First-principles data

- In-Ga-Zn oxide (amorphous, 2:1:3 metal atomic ratio), In atom (bonded to 5 O at 2.09 to 2.22 Å), quenched structure 6, no defects: HSE06 on r²SCAN geometries (remark: such values missed their lab check, which had only other elements; a learned potential made the glass; the sign means little, as η is near 1) C_Q (e²qQ/h) of ¹¹⁵In 234 MHz
- In-Ga-Zn oxide (amorphous, 10:1:1 metal atomic ratio), In atom (bonded to 5 O; 3.66 Å from the defect) at an O vacancy (charge +2; the missing O was bonded to 3 In and 1 Ga; nearest metals Ga at 2.0 Å, In at 2.3 Å, In at 2.4 Å, In at 2.9 Å and In at 3.5 Å): HSE06 on r²SCAN geometries (remark: such values missed their lab check, which had only other elements; a learned potential made the glass; includes a lasting rearrangement of the glass) C_Q (e²qQ/h) of ¹¹⁵In 234 MHz
- amorphous In-Zn mixed oxide with a molar In-to-Zn ratio of 1:1, In atom (bonded to 6 O; 3.97 Å from the defect) at an O vacancy holding two H (charge 0; as two H on metals; the missing O was bonded to 3 In; nearest metals In at 1.9 Å, In at 2.3 Å, In at 2.4 Å, Zn at 3.2 Å and Zn at 3.3 Å): HSE06 on r²SCAN geometries (remark: such values missed their lab check, which had only other elements; a learned potential made the glass; includes a lasting rearrangement of the glass) C_Q (e²qQ/h) of ¹¹⁵In 116 MHz
- amorphous In-Zn oxide (In:Zn = 1:5), In atom (bonded to 4 O and 1 H; to 5 O without the defect; 1.87 Å from the defect) at interstitial H (charge -1; as H on metal; nearest metals Zn at 1.7 Å, In at 1.9 Å, Zn at 2.7 Å, Zn at 2.8 Å and Zn at 3.0 Å): DFT-r2SCAN (remark: such values missed their lab check, which had only other elements; a learned potential made the glass; usually not the lowest form at this charge; includes a lasting rearrangement of the glass) C_Q (e²qQ/h) of ¹¹⁵In 225 MHz, EFG asymmetry parameter η 0.67
- amorphous In-Ga-Zn oxide (In:Ga:Zn = 4:1:1), In atom (bonded to 5 O; to 6 O without the defect; 2.59 Å from the defect) at an O vacancy (charge 0; the missing O was bonded to 2 In, 1 Ga and 1 Zn; nearest metals Zn at 1.7 Å, Ga at 2.0 Å, In at 2.4 Å, In at 2.6 Å and Ga at 3.2 Å): HSE06 on r²SCAN geometries (remark: such values missed their lab check, which had only other elements; a learned potential made the glass; the sign means little, as η is near 1) C_Q (e²qQ/h) of ¹¹⁵In 261 MHz
- amorphous In-Zn mixed oxide with a molar In-to-Zn ratio of 2:1, In atom (bonded to 6 O at 2.09 to 2.30 Å), quenched structure 6, no defects: DFT-r2SCAN (remark: such values missed their lab check, which had only other elements; a learned potential made the glass) C_Q (e²qQ/h) of ¹¹⁵In -135 MHz, EFG asymmetry parameter η 0.39
- amorphous In-Ga mixed oxide with a molar In-to-Ga ratio of 3:1, In atom (bonded to 5 O at 2.11 to 2.22 Å), quenched structure 6, no defects: HSE06 on r²SCAN geometries (remark: such values missed their lab check, which had only other elements; a learned potential made the glass) C_Q (e²qQ/h) of ¹¹⁵In 213 MHz
- amorphous In-Ga oxide (In:Ga = 1:1), In atom (with a share of the trapped electrons; neighbours O at 2.09, 2.22, 2.30 and 2.34 Å; nearest metal In at 2.80 Å; 4.23 Å from the defect) at interstitial H (charge -1; as a hydroxyl; nearest metals In at 2.5 Å, In at 2.5 Å, In at 2.6 Å, In at 2.8 Å and Ga at 3.0 Å): HSE06 on r²SCAN geometries (remark: such values missed their lab check, which had only other elements; a learned potential made the glass; metals trap two of the electrons, and in HSE06 such forms are almost never as stable as charge +1; includes a lasting rearrangement of the glass) C_Q (e²qQ/h) of ¹¹⁵In -244 MHz, EFG asymmetry parameter η 0.61
- In-Ga-Zn oxide (amorphous, 3:1:1 metal atomic ratio), In atom (bonded to 5 O; 3.67 Å from the defect) at an O vacancy holding one H (charge +1; as H on metal; the missing O was bonded to 1 In and 2 Ga; nearest metals Ga at 1.9 Å, Ga at 2.2 Å, In at 2.8 Å, In at 3.4 Å and In at 3.5 Å): LAK on r²SCAN geometries (remark: such values missed their lab check, which had only other elements; a learned potential made the glass) C_Q (e²qQ/h) of ¹¹⁵In 65 MHz
- amorphous In-Ga mixed oxide with a molar In-to-Ga ratio of 1:2, In atom (bonded to 5 O at 2.07 to 2.28 Å), quenched structure 3, no defects: HSE06 on r²SCAN geometries (remark: such values missed their lab check, which had only other elements; a learned potential made the glass) C_Q (e²qQ/h) of ¹¹⁵In 345 MHz
- amorphous In-Ga mixed oxide with a molar In-to-Ga ratio of 2:1, In atom (bonded to 6 O; 3.71 Å from the defect) at an O vacancy holding one H (charge -1; as H on metal; the missing O was bonded to 2 In and 2 Ga; nearest metals In at 1.6 Å, In at 2.0 Å, Ga at 2.2 Å, Ga at 3.0 Å and Ga at 3.3 Å): DFT-r2SCAN (remark: such values missed their lab check, which had only other elements; a learned potential made the glass; it may ionize in a larger cell; metals trap two of the electrons, and in HSE06 such forms are almost never as stable as charge +1; includes a lasting rearrangement of the glass) C_Q (e²qQ/h) of ¹¹⁵In 128 MHz, EFG asymmetry parameter η 0.81
- amorphous In-Zn mixed oxide with a molar In-to-Zn ratio of 5:1, In atom (bonded to 6 O; 2.78 Å from the defect) at interstitial H (charge -1; as a hydroxyl; nearest metals Zn at 2.5 Å, Zn at 2.7 Å, In at 2.8 Å, In at 2.8 Å and In at 2.9 Å): DFT-r2SCAN (remark: such values missed their lab check, which had only other elements; a learned potential made the glass; it may ionize in a larger cell; metals trap two of the electrons, and in HSE06 such forms are almost never as stable as charge +1; the sign means little, as η is near 1) C_Q (e²qQ/h) of ¹¹⁵In -192 MHz, EFG asymmetry parameter η 0.97
- In-Ga-Zn oxide (amorphous, 2:3:1 metal atomic ratio), In atom (bonded to 6 O; 3.82 Å from the defect) at an O vacancy holding two H (charge +2; as one H on metal and a hydroxyl; the missing O was bonded to 1 In, 2 Ga and 1 Zn; nearest metals Ga at 1.8 Å, Ga at 2.3 Å, In at 2.4 Å, Zn at 2.8 Å and Ga at 3.4 Å): DFT-r2SCAN (remark: such values missed their lab check, which had only other elements; a learned potential made the glass) C_Q (e²qQ/h) of ¹¹⁵In 216 MHz, EFG asymmetry parameter η 0.82
- In-Ga-Zn oxide (amorphous, 2:1:2 metal atomic ratio), In atom (bonded to 5 O; 3.93 Å from the defect) at interstitial H (charge -1; as a hydroxyl; nearest metals Zn at 2.6 Å, In at 2.6 Å, In at 2.9 Å, In at 2.9 Å and In at 3.0 Å): HSE06 on r²SCAN geometries (remark: such values missed their lab check, which had only other elements; a learned potential made the glass; it may ionize in a larger cell; metals trap two of the electrons, and in HSE06 such forms are almost never as stable as charge +1) C_Q (e²qQ/h) of ¹¹⁵In 206 MHz
- In-Ga-Zn oxide (amorphous, 3:2:1 metal atomic ratio), In atom (bonded to 5 O at 2.09 to 2.21 Å), quenched structure 8, no defects: DFT-r2SCAN (remark: such values missed their lab check, which had only other elements; a learned potential made the glass) C_Q (e²qQ/h) of ¹¹⁵In -130 MHz, EFG asymmetry parameter η 0.63
- In-Ga-Zn oxide (amorphous, 1:4:1 metal atomic ratio), In atom (bonded to 6 O; to 5 O without the defect; 3.84 Å from the defect) at an O vacancy (charge 0; the missing O was bonded to 1 In, 1 Ga and 1 Zn; nearest metals Ga at 1.5 Å, In at 1.8 Å, Zn at 2.5 Å, Ga at 3.3 Å and Ga at 3.5 Å): LAK on r²SCAN geometries (remark: such values missed their lab check, which had only other elements; a learned potential made the glass) C_Q (e²qQ/h) of ¹¹⁵In 188 MHz